Rb3Mn2Br7 (I4/mmm), (001) surface, 13.6 Å film by HLE16 (remark: not the ground state) -> conduction band minimum below the vacuum level 3.80 eV
rhombohedral RhCu5 (R32), neutral copper-site vacancy (next to 10 Cu and 2 Rh), calculated in a cell of 24 atoms by HSE12s -> electronic DOS in a window of about ±0.4 eV centered on the Fermi energy 0.288 states/eV per atom
monoclinic InAlTe3 (Cc), (010) surface plane, 6.4 Å slab by PET-OMAD-S (machine-learned potential) -> surface energy σ 0.32 J m-2
Hf2Ir6B (Fm-3m) by PBEsol -> volume 14.3 Å³ per atom
Cu6Zn5Al (Cmmm) by SOGGA -> electronic DOS in a window of about ±0.4 eV centered on the Fermi energy 0.233 states/eV per atom
cubic MnFe2Al (Fm-3m), zinc-on-manganese substitution, 1 out of 8 by r2SCAN-L (remark: not the ground state; doubtful: it includes the strain energy of another functional's geometry) -> energy of substitution 0.00 eV
monoclinic Tl2HfCl4I2 (C2/m) by PBEsol -> directionally averaged hole effective mass (harmonic mean) 0.627 m_e, G_H 5.21 GPa, polycrystalline Young's modulus (Hill) 13.90 GPa, frequency of the highest optical mode at Γ in the computed cell 314.6 cm-1, VRH Poisson's ratio 0.333, v_L (polycrystal) 1.892 km s⁻¹
orthorhombic La3Cu (Imm2) by BEEF-vdW -> electronic DOS in a window of about ±0.2 eV centered on the Fermi energy 1.253 states/eV per atom, avg. Fermi velocity v_F 2.379 10⁵ m/s
tetragonal ZrRhAu (I4mm), (100) surface plane, 8.5 Å slab by HISS -> E_vac − E_F 3.83 eV
orthorhombic ScPtIn2 (Cmcm), (001) surface plane, 3.8 Å slab by HSEsol -> calculated energy gap 0.00 eV
tetragonal RbKCdO2 (I4mm), (110) surface plane, 5.6 Å slab by r²SCAN -> ionization potential 3.95 eV
rhombohedral CuCoS2 (R-3m), (11-20) surface plane, 11.6 Å slab by HISS -> calculated energy gap 1.75 eV
Hf2Zr3Se10 (P-1), S substituting for Se (site 3 of 5), 1 in 20 by r2SCAN+D3(BJ) -> cell parameter a 3.770 Å, b-axis lattice constant 9.010 Å, cell parameter along the c axis 11.70 Å, mean distance between the dopant and its 3 nearest neighbours 2.552 Å, volumetric strain based on volume per atom -0.537 %
CaSnSeS (I-4m2) by MS2 (remark: doubtful: it includes the strain energy of another functional's geometry) -> heat of formation -1.32 eV atom⁻¹
HfTaFe4 (P-3m1), neutral Fe vacancy (site 3 of 3), 36-atom cell by r²SCAN -> mean outward relaxation of the nearest neighbours around the defect -0.013 Å, maximum displacement of a host atom from its unrelaxed position 0.174 Å
monoclinic HfTiN2 (C2/m), (100) surface plane, 13.9 Å slab by PET-OMat-S (machine-learned potential) -> surface energy σ 2.39 J m-2
monoclinic MgHfTi2O7 (C2), neutral titanium interstitial, 33-atom supercell, referenced to the pure elements by HSE06 -> formation enthalpy 0.77 eV
tetragonal zircon BVO (I41/amd) by HSE06 -> calculated width of the largest electronic gap close to E_F 3.876 eV, calculated energy gap between occupied and unoccupied states 3.876 eV
trigonal Pd2AgSn2 (P-3m1) by PBEsol+DMFT -> largest persistent d-electron local moment in the paramagnet 0.015 μ_B, largest equal-time local magnetic moment of any d shell 0.672 μ_B, effective mass enhancement 1.009
monoclinic Hg2Zn3SeS3Te (Pm) by revPBE0 -> calculated energy gap 1.27 eV
trigonal In2Ga4P5As (P3m1) by SevenNet-0 (machine-learned potential) -> G_H 27.09 GPa, polycrystalline Young's modulus (Hill) 71.32 GPa, elastic stiffness constant C11 100.8 GPa, elastic stiffness constant C12 45.54 GPa, elastic stiffness constant C13 44.41 GPa, elastic stiffness constant C33 113.2 GPa
monoclinic Co4Al (C2/m) by PET-OMat-S (machine-learned potential) -> volume 11.4 Å³ per atom
chalcopyrite AIS, iridium-on-silver substitution, 1 out of 8 by PBEsol+U (remark: doubtful: the moment doesn't fit the electron count, so bands are partly filled on this k-mesh) -> net spin magnetisation per cell 1.111 μ_B, max. atomic spin moment m_s 0.589 μ_B
orthorhombic Sc2SiSe (Cmcm), (001) surface plane, 3.7 Å slab by r²SCAN -> E_vac − E_F 3.30 eV
SnS (Cmc21), sheet, 1 layer by HSE06 (remark: doubtful: it includes the strain energy of another functional's geometry) -> heat of formation -0.40 eV atom⁻¹
triclinic AgGeSiP3 (P1) by PBEsol -> Θ_D (elastic) 358.3 K
Ca6Zn5Sn (Immm) by AM05 -> heat of formation -0.21 eV atom⁻¹
monoclinic In5Al3Sb8 (Pm) by r²SCAN -> cell parameter a 7.848 Å, b-axis lattice constant 4.533 Å, cell parameter along the c axis 15.04 Å
trigonal BaLaPd2P2 (P-3m1), (11-20) surface plane, 8.4 Å slab by r²SCAN -> average nearest-neighbor distance ⟨d_NN⟩ 2.634 Å, z_max − z_min of the slab's atomic positions 6.664 Å, smallest interatomic separation 2.367 Å
hexagonal Mn2Ge (P63/mmc), (10-10) surface plane, 14.2 Å slab by HISS (remark: doubtful: it includes the strain energy of another functional's geometry) -> surface energy σ 0.21 J m-2
monoclinic Mo2SeTe3 (Cm), freestanding sheet, 1-layer by rSCAN -> calculated minimum vertical band gap 1.221 eV
Eu2H3Cl (P-3m1), I substituting for Cl, 1 in 4 by PBEsol (remark: doubtful) -> volumetric strain based on volume per atom 5.192 %